Calculated properties

formula & space group & case & theory & compression modulus [GPa] & lab value \\
\hline
Zr2InGa & Cmmm & - & MACE-MPA-0 (machine-learned potential) & 99 & - \\
LaFeAl3 & No. 221 & - & MACE-MPA-0 (machine-learned potential) & 79 & - \\
MoSi2-type Au2Al & No. 139 & - & HSE06 & 145 & - \\
NbRuCo & No. 194 & - & MACE-MPA-0 (machine-learned potential) & 264 & - \\
Fr2ZnCdAs2 & P-6m2 & 1 + 1 superlattice & HSE06 & 28 & - \\
Mo & Im-3m & - & PET-OMAD-S (machine-learned potential) & 259 & bulk modulus = 272.5 GPa (300 K) \\
Y2AgMg & Fm-3m & - & PET-OMat-S (machine-learned potential) & 50 & - \\
NiAgIn4 & No. 127 & m/n superlattice, m = 2, n = 2 & SevenNet-0 (machine-learned potential) & 59 & - \\
BaCuGe2 & No. 63 & - & PET-MAD-S 1.6 (machine-learned potential) & 60 & - \\
Zr3SiC & No. 63 & - & PET-OMat-S (machine-learned potential) & 148 & - \\
Fe2Co2Al3Si & No. 99 & m/n superlattice, m = 2, n = 2 & MACE-MPA-0 (machine-learned potential) & 198 & - \\
Zn2TeSe & No. 122 & - & Stillinger-Weber (force field) & 75 & - \\